Computed values

crystal, symmetry, case, method, calculated smallest direct gap [eV]
CdZn2O3, "P6_3mc, #186", "under uniaxial strain of +2.4% in the [0001] direction, other dimensions fixed", HSE06@PBE, 1.580